DFT results

alpha-cristobalite SiO<sub>2</sub> (101) surface carrying 4.9 × 10¹⁴ single silanols/cm², band of the O-H stretch of OH bonded to Mg and Si (one mode per cell) at the reacting site after the step O-SiMe3* + MgCp2 → O-Mg(C5H5)* + Si(C5H5)Me3 (earlier: SiMe3(NMe2) binds at O-H and loses NMe2 as HNMe2), simulation cell of 1.6 nm² | r²SCAN+rVV10 (remark: the product may have lower forms) | avg. bond length (stretching bonds): 0.966 angstrom | Cartesian harmonic force constant k coupling the two atoms along their bond: 47.8 eV/Å²